First-principles data

bare p(2×2) buckled-dimer (100) surface of silicon modified by adding 6.8 bromine atoms per square nanometer, recoil ejection of Br from the surface, 4.868 eV primary knock-on atom Br in the topmost position, 1 Br–Si bond to the slab, directed along the normal toward vacuum, 1.18 nm² cell, 0 K, one simulation | r2SCAN molecular dynamics | upward displacement of the Br atom at 16.15 fs 0.53 Å | upward displacement of the Br atom at 34.85 fs 1.06 Å | upward displacement of the Br atom at 53.53 fs 1.50 Å | upward displacement of the Br atom at 81.35 fs 2.00 Å | upward displacement of the Br atom at 121.1 fs 2.53 Å